Simulation summary

Task: estimate the HSE result for Ge5S2SeTe2 [Cm] (remark: doubtful: it includes the strain energy of another functional's geometry).
Answer: formation energy -0.07 eV/atom

Q: What does PET-OMAD-S (machine-learned potential) give for Ca2Cu4Ga3Si [P-4m2]?
A: The formation energy is -0.34 eV/atom.

Q: What does r²SCAN give for BaYAg2 [P4/mmm]?
A: The formation energy is -0.26 eV/atom.

Q: What does PET-MAD-S 1.6 (machine-learned potential) give for GaIn5P3Sb3 [Pmm2]?
A: The formation energy is -0.27 eV/atom.

Task: estimate the r²SCAN result for K4PdAs2 [R-3m].
Answer: formation energy -0.44 eV/atom

Q: What does AM05 give for BaSiO3 [R-3m] (remark: doubtful: it includes the strain energy of another functional's geometry)?
A: The formation energy is -2.76 eV/atom.
In experiments on BaSiO3 (P212121), the formation enthalpy is -3.3655 eV/atom (298 K).

Task: estimate the HSE result for K2SCl4Br2 [I4/m].
Answer: formation energy -0.92 eV/atom

Task: estimate the rVV10 result for MnPdTe2 [R3m].
Answer: formation energy -0.15 eV/atom

Q: What does r²SCAN+rVV10 give for BiInO3 [Pnma]?
A: The formation energy is -1.60 eV/atom.

Task: estimate the PET-OMAD-S (machine-learned potential) result for Ag2HgSI2 [Cmc2_1].
Answer: formation energy -0.28 eV/atom

Q: What does MACE-MPA-0 (machine-learned potential) give for RbTlZn2Sb2 [P-3m1]?
A: The formation energy is -0.21 eV/atom.

Task: estimate the GGA-PBEsol result for Co3Pt5 [P4/mmm].
Answer: formation energy -0.08 eV/atom

Task: estimate the r²SCAN result for Ca2Pd3Ag [R-3m].
Answer: formation energy -0.62 eV/atom

Q: What does HSE give for AgLiCdSiSe2S2 [P1]?
A: The formation energy is -0.77 eV/atom.

Task: estimate the TM result for Zr6IrBi2 [P-62m].
Answer: formation energy -0.56 eV/atom

Task: estimate the optB88-vdW result for Ta2NbW9 [Immm] (remark: doubtful: it includes the strain energy of another functional's geometry).
Answer: formation energy -0.07 eV/atom

Task: estimate the SCAN+rVV10 result for Zr3WN6 [Cmc2_1] (remark: doubtful: it includes the strain energy of another functional's geometry).
Answer: formation energy -1.50 eV/atom

Q: What does GGA-PBEsol give for CdHg2STe2 [Imm2]?
A: The formation energy is -0.25 eV/atom.

Q: What does PET-OMat-S (machine-learned potential) give for an atomically thin sheet of orthorhombic palladium disulfide (1 layer) (remark: doubtful: it includes the strain energy of another functional's geometry)?
A: The formation energy is -0.31 eV/atom.

Q: What does GGA-PBEsol give for PbGe5Se6 [P-62m]?
A: The formation energy is -0.15 eV/atom.

Task: estimate the MACE-MPA-0 (machine-learned potential) result for Ni7GaP2 [I4/mmm].
Answer: formation energy -0.45 eV/atom

Q: What does r²SCAN+D3(BJ) give for a sheet of TaV3Te8 [R-3m] (1 layer)?
A: The formation energy is -0.33 eV/atom.

Q: What does HSE give for Ca3Bi3As2PSe2S [P1]?
A: The formation energy is -0.95 eV/atom.

Q: What does optPBE-vdW give for CoNi3 [P4/mmm] (remark: doubtful: it includes the strain energy of another functional's geometry)?
A: The formation energy is 0.01 eV/atom.